Computed values

[DFT (r2SCAN)] S-doped Ge (Fd-3m, 6.8×10²⁰ cm⁻³, 1.56 at.% substitutional S), periodic neutral impurities, r2SCAN lattice of the undoped host (remark: not checked against measurements): calculated band gap change due to dopant-induced lattice strain alone = -0.017 eV
[DFT (r2SCAN)] diamond (Fd-3m structure) in which boron substitutes for 0.781% of the carbon atoms (1.4×10²¹ impurities per cubic centimeter), periodic neutral impurities, r2SCAN lattice of the undoped host (remark: not checked against measurements): calculated band gap change due to dopant-induced lattice strain alone = -0.006 eV